First-principles data

When monoclinic Li4Mn5O10 (C2/m) is calculated with r2SCAN+U, the maximum local magnetic moment is 3.30 μB, the volume magnetization μ0M is 0.00 T, the magnitude of the spin polarisation of the Fermi-level density of states is 0.0 % and the energy gain of the FM state over the most stable alternative spin configuration is -27 meV per magnetic atom.

We ran GGA-PBE on Nb4SnB4 (Immm) and found that its magnetic moment is 0.00 μ_B/atom.

We ran r²SCAN on triclinic GdAgCuI5 (P-1) and found that its formation energy is -0.92 eV/atom.

We ran r²SCAN on Mn6Fe3Ga (I41md) and found that its average volume per atom is 13.4 Å³/atom.

When cubic MgPt (Pm-3m) is calculated with r²SCAN, the average volume per atom is 15.4 Å³/atom.

When rhombohedral Ba2ThP2 (R-3m) is calculated with r2SCAN+rVV10, the theoretical density is 5.14 g/cm^3, the energy above the convex hull of competing phases is 32 meV/atom, the atomisation energy per atom is 4.88 eV/atom and the density of states at the Fermi level is 0.54 per eV per atom.

When orthorhombic YPaPt2 (Pmn2_1) is calculated with r²SCAN, the theoretical density is 13.22 g/cm^3, the energy above the convex hull of competing phases is 45 meV/atom, the atomisation energy per atom is 6.63 eV/atom and the density of states at the Fermi level is 1.12 per eV per atom.

We ran r²SCAN on rhombohedral TlAl(SO4)2 (R-3m) and found that its formation energy is -1.81 eV/atom.

When Ce3Co11B4 (P6/mmm) is measured, the saturation moment per atom is 0.271 μB (20 K, neutron diffraction). We ran GGA-PBE on hexagonal Ce3Co11B4 (P6/mmm) and found that its magnetic moment is 0.23 μ_B/atom.

When monoclinic NiCoF4 (P2_1/c) is calculated with r²SCAN, the theoretical density is 5.19 g/cm^3, the energy above the convex hull of competing phases is 34 meV/atom and the atomisation energy per atom is 4.37 eV/atom.

We ran r²SCAN on SmThN2 (R-3m) (remark: 4f moments left out) and found that its magnetic moment is 0.00 μ_B/atom.

We ran r2SCAN linear response, Monte Carlo on Ra2CoF6 (I4/mmm) and found that its Néel point calculated by the linear-response method is 81 K.

We ran r2SCAN+rVV10 on monoclinic TlAu2SeBr (P2_1/m) and found that its average volume per atom is 27.8 Å³/atom.

When tetragonal Ta2NbSi (I-4) is calculated with GGA-PBE, the formation energy is -0.43 eV/atom.

When rhombohedral Ta3Nb3Sn2 (R-3) is calculated with GGA-PBE, the computed bandgap energy is 0.00 eV.

When hexagonal NaBaP (P-62m) is calculated with G0W0@r2SCAN, the computed difference between the direct and fundamental G0W0 band gaps without excitonic effects is 0.00 eV.